Calculated properties

crystal; space group; functional; average volume per atom [Å^3/atom]
Ti7GaN2; Fm-3m; MACE-MPA-0 (machine-learned potential); 14.2